DFT results

scalar-relativistic LDA run on single gas-phase pair of neutral He and Na atoms, lowest electronic state found, relative to the separate atoms (remark: not checked against measurements) finished: interatomic potential energy U(r) at r = 0.6 Å = 54.38 eV, interatomic potential energy U(r) at r = 0.7 Å = 36.37 eV, interatomic potential energy U(r) at r = 0.8 Å = 23.80 eV, interatomic potential energy U(r) at r = 0.9 Å = 15.37 eV, interatomic potential energy U(r) at r = 1 Å = 9.874 eV, interatomic potential energy U(r) at r = 1.1 Å = 6.337 eV
r2SCAN+rVV10//rev-vdW-DF2 run on surface step RuOF₄* + Al* → RuOF₃* + AlF* on the (0001) face of ruthenium (remark: the same calculation in rev-vdW-DF2 missed its lab check; a lower minimum lies just before the saddle; further bonds break past the saddle; the top lies below the separated reactants or products) finished: barrier height from the separately adsorbed reactants = -0.70 eV
r2SCAN with HSE06 band edges run on magnesium oxide, platinum at an interstitial site (remark: a lower state may be missing; the guest may have taken a host atom's site; spin-orbit coupling matters here, and is left out; less sure for a partly filled d or f shell; an unsure finite-size correction; the host's gap may be too narrow) finished: transition level ε(4+/2+) measured from the VBM = 0.80 eV, transition level ε(4+/2+) measured down from the CBM = 5.74 eV
r2SCAN run on KB6 in Pm-3m, r2SCAN structure finished: mean Fermi velocity vF = 7.44 ×10⁵ m/s
one-shot HSE06 on r2SCAN+rVV10 orbitals and geometries run on unsupported 3-cation-layer (111) slab cleaved from ferroelectric o-HfO₂ (Pca21), polar axis c, 1×2 cell, with 1 × (O²⁻ added on the positive face and O²⁻ taken off on the negative face) per 90 Å² cell (remark: not checked against measurements; the k-mesh can miss a band edge) finished: ionisation potential at the positive polar surface = 7.71 eV, VBM depth below the vacuum level of the negative polar face = 7.50 eV, EA (positive polar face) = 2.02 eV, E_vac − E_CBM at the negative polar face = 1.81 eV, calculated VBM–CBM gap (counting any surface states) = 5.7 eV
RPBE//r2SCAN+rVV10 run on otherwise bare Si(001)-(2×1) with one Ga atom immediately beneath the site, reaction H* + H* → H2(g) (recombinative desorption) at the two atoms of one dimer (Si-H and Si-H), 2.36 nm² cell (remark: r2SCAN+rVV10 missed its lab check on barriers) finished: activation energy barrier (Ea) = 2.36 eV, reverse activation energy from the adsorbed products = 0.71 eV
HSE06-D3(BJ)//r2SCAN+rVV10 run on Si(111), with one H on each top Si atom, etch step (*Si)SiHCl2 → *SiCl + SiHCl(g) (SiHCl leaving), 1.15 nm² cell (remark: r2SCAN+rVV10 missed its lab check on desorption) finished: net energy change of the reaction ending in isolated products = 2.65 eV
PBEsol ΔSCF on r2SCAN+rVV10 geometries run on clean (110) surface of InP, C atom (bonded to 3 H and O) of intact adsorbed MeOH, coverage 0.68 per nm² (remark: not checked against measurements) finished: binding-energy shift of the C 1s XPS peak relative to C attached to 3 H and one O in gaseous methyl alcohol = -0.94 eV
r2SCAN run on iridium, iridium vacancy neighboring a substitutional manganese impurity, in the lowest form on its migration path (remark: a rival form or path lies close; the same calculation in PBEsol missed its lab check) finished: relaxation volume ΔV_rel = -5.8 Å³
r2SCAN+rVV10 run on P42/nmc tetragonal Hf₀.₅Zr₀.₅O₂, Cd on 6.25% of cation sites, compensating O vacancies on 3.12% of O sites, stress-free, one quasi-random Hf15Zr15Cd2O62 cell (remark: the tetragonal cell is distorted, and is tetragonal only on average) finished: mean BEC of Cd = 2.59 e, mean BEC of Hf = 5.23 e, mean BEC of Zr = 5.32 e, mean BEC of O = -2.64 e
r2SCAN with semicore states run on low-density a-InGaZnO₄ model with ρ = 5.53 g·cm⁻³, O atom (bonded to 3 In and 1 Zn at 2.00 to 2.49 Å), defect-free, quenched sample 1 (remark: such values missed their lab check; a learned potential made the glass) finished: ¹⁷O quadrupolar coupling constant C_Q = -2.48 MHz
HSE06 run on hexagonal lanthanum oxide in No. 164, native oxygen interstitial, charge -1, spin 1/2, about C2h symmetry, nucleus: La with 8 O at 2.35 to 2.85 Å, 2.65 Å from the atom with the most spin, mean of 4 alike (remark: this charge is never the stable one; the isotropic part lacks core polarization) finished: isotropic part of the ¹³⁹La hyperfine tensor = -13.5 MHz, anisotropic ¹³⁹La hyperfine coupling constant b (A∥ = a + 2b) = 1.74 MHz